| formula | case | method | remark | system potential energy measured from that of the unperturbed target and the free projectile [eV] |
|---|---|---|---|---|
| fluorinated m-HfO₂(1̄11) slab with F coverage of 18.3 nm⁻² | one impact of a neutral 25 eV Ar atom, incident at 55° from the normal, on a line that passes 1.85 Å from F 1.2 Å above the top and 0.91 Å from F 0.9 Å above the top, slab at 0 K, at the moment of the greatest force on the projectile | PBEsol on r²SCAN geometries | not checked against measurements; one trajectory, not a mean | 10.64 |
| β-phase Si₃N₄(0001) with F at 6.0 per nm² and NH at 6.0 per nm² | one impact of a neutral 25 eV Ar atom, normal incidence, aim point 0.1 Å from the highest-lying Si, line–atom distances 0.93 Å (F, 1.1 Å above top) and 0.10 Å (Si, 0.1 Å below top), 0 K slab, at the peak of the force on the projectile | r²SCAN+rVV10 on r²SCAN geometries | not checked against measurements; one trajectory, not a mean | 6.65 |
| Si(100)-(2×1), with one F on each dimer atom | one impact of a neutral 75 eV Ar atom, incident along the normal, aimed at a point 0.1 Å from the highest atom, which is F, on a line that passes 0.11 Å from F 1.5 Å above the top and 0.60 Å from Si at the top, slab at 0 K, at the moment of the greatest force on the projectile | r²SCAN | not checked against measurements; one trajectory, not a mean | 31.29 |